* IrRu₁₁ (space group Pmm2, No. 25): SevenNet-l3i5 (machine-learned potential) shear modulus (Hill average) 88.41 GPa, Young's modulus (Hill average) 242.7 GPa, Poisson's ratio (Hill average) 0.373, longitudinal speed of sound in a polycrystal 5.813 km/s, transverse speed of sound in a polycrystal 2.618 km/s, elastic Debye temperature 364.8 K
* Cd₂Se₃Zn (space group P3m1, No. 156): PBE shear modulus (Hill average) 17.77 GPa, Young's modulus (Hill average) 47.47 GPa, elastic constant C11 74.47 GPa, elastic constant C12 34.96 GPa, elastic constant C13 32.24 GPa
* PdNi3In2 (space group P-6m2): PET-OMat-S (machine-learned potential) shear modulus (Hill average) 43.92 GPa, Young's modulus (Hill average) 117.2 GPa, elastic constant C11 192.8 GPa, elastic constant C12 99.90 GPa, elastic constant C13 68.83 GPa, elastic constant C33 197.0 GPa
* germanium monosulfide (GeS) (space group R3m, No. 160): LDA shear modulus (Hill average) 40.51 GPa, Young's modulus (Hill average) 98.36 GPa, elastic constant C11 133.5 GPa, elastic constant C12 32.84 GPa, elastic constant C13 36.00 GPa